Simulation summary

PET-MAD-S 1.6 (machine-learned potential) run on Cl6 Sn1 Zr1 (R-3, #148) finished: E_form = -1.7 eV per atom